[r2SCAN+rVV10] one In atom on a free-standing octahedral (1T) PtS2 monolayer missing one S atom from the upper face and a nearest S atom from the lower face, at the transition state for passing through: d_⊥ from the sheet mid-plane = 1.23 angstrom, net Bader charge of In = 0.96 e, Hirshfeld atomic spin moment, In = 0.01 μ_B, N↑ − N↓ = 1 μ_B, minimum In–Pt distance = 2.57 angstrom, sheet deformation energy = 2.29 eV
[r2SCAN+rVV10] Sc adatom on free-standing graphene with a divacancy having 4 edge C atoms substituted by O, at the transition state for passing through: d_⊥ from the sheet mid-plane = 0.33 angstrom, net Bader charge of Sc = 1.87 e, Hirshfeld atomic spin moment, Sc = 0.04 μ_B, N↑ − N↓ = 1 μ_B, minimum Sc–O distance = 1.95 angstrom, minimum Sc–C distance = 2.09 angstrom
[r2SCAN+rVV10] single Y atom on freestanding 1H-WS2 monolayer with an S divacancy formed by removing the top and bottom S atoms of one column, where it lands (remark: this method missed its lab check): d_⊥ from the sheet mid-plane = 2.34 angstrom
[r2SCAN+rVV10] one Ga atom on free-standing monolayer h-BN with a single B vacancy, at the transition state for passing through: d_⊥ from the sheet mid-plane = 0.01 angstrom, net Bader charge of Ga = 1.67 e, Hirshfeld atomic spin moment, Ga = 0.00 μ_B, N↑ − N↓ = 0 μ_B, minimum Ga–N distance = 1.73 angstrom, sheet deformation energy = 0.74 eV
[rev-vdW-DF2] Sb adatom on free-standing 1H-TaS2 monolayer with a Ta monovacancy, where it lands (remark: the same calculation in r2SCAN+rVV10 missed its lab check): d_⊥ from the sheet mid-plane = 2.59 angstrom
[r2SCAN+rVV10] Cu/1H-WSe2 free-standing monolayer with a four-Se vacancy cluster made of two adjacent empty columns (one Cu atom), at the transition state for passing through: d_⊥ from the sheet mid-plane = 0.00 angstrom, net Bader charge of Cu = -0.19 e, Hirshfeld atomic spin moment, Cu = 0.13 μ_B, N↑ − N↓ = 1 μ_B, minimum Cu–W distance = 2.44 angstrom, sheet deformation energy = 2.61 eV
[r2SCAN+rVV10] one Ga atom on free-standing graphene with a four-atom hole (one C and its three neighbours) whose 6 rim atoms each carry one H, at the transition state for passing through: d_⊥ from the sheet mid-plane = 0.00 angstrom, net Bader charge of Ga = 0.72 e, Hirshfeld atomic spin moment, Ga = 0.09 μ_B, N↑ − N↓ = 1 μ_B, minimum Ga–C distance = 2.08 angstrom, sheet deformation energy = 1.81 eV
[r2SCAN+rVV10] Pd adatom on free-standing graphene with a F-passivated six-atom pore (one ring missing), one F on each of the 6 rim atoms, where it lands (remark: this method missed its lab check): d_⊥ from the sheet mid-plane = 1.95 angstrom
[r2SCAN+rVV10] lone lithium (Li) atom on free-standing monolayer hexagonal BN with a single B vacancy whose 3 surrounding atoms are O-substituted, at the transition state for passing through: d_⊥ from the sheet mid-plane = 0.01 angstrom, net Bader charge of Li = 0.87 e, Hirshfeld atomic spin moment, Li = 0.18 μ_B, N↑ − N↓ = 1 μ_B, minimum Li–O distance = 1.65 angstrom, sheet deformation energy = 0.49 eV
[r2SCAN+rVV10] one Bi atom on a free-standing octahedral (1T) HfSe2 monolayer missing one Se atom from the upper face and a nearest Se atom from the lower face, where it lands (remark: this method missed its lab check): d_⊥ from the sheet mid-plane = 1.96 angstrom
[r2SCAN+rVV10] single Nb atom on freestanding pristine monolayer InSe, where it lands (remark: this method missed its lab check): d_⊥ from the sheet mid-plane = 3.69 angstrom
[r2SCAN+rVV10] one W atom on free-standing monolayer 1H-WS2 with one W vacancy, where it lands (remark: this method missed its lab check): d_⊥ from the sheet mid-plane = 0.00 angstrom
[r2SCAN+rVV10] one Nb atom on free-standing monolayer 1H-WS2 with one W vacancy, where it lands (remark: this method missed its lab check): d_⊥ from the sheet mid-plane = 0.00 angstrom
[r2SCAN+rVV10] Y adatom on free-standing graphene with a divacancy having 4 edge C atoms substituted by N, at the transition state for passing through: d_⊥ from the sheet mid-plane = 0.05 angstrom, net Bader charge of Y = 2.17 e, Hirshfeld atomic spin moment, Y = 0.00 μ_B, N↑ − N↓ = 0 μ_B, minimum Y–N distance = 2.13 angstrom, minimum Y–C distance = 2.62 angstrom
[r2SCAN+rVV10] one Ta atom on free-standing monolayer h-BN with a four-atom hole (one N and its three neighbours) whose 6 rim atoms are replaced by O, where it lands (remark: this method missed its lab check): d_⊥ from the sheet mid-plane = 1.63 angstrom
[r2SCAN+rVV10] single Fe atom on defective monolayer h-BN (free-standing, single B vacancy), where it lands (remark: this method missed its lab check): d_⊥ from the sheet mid-plane = 1.07 angstrom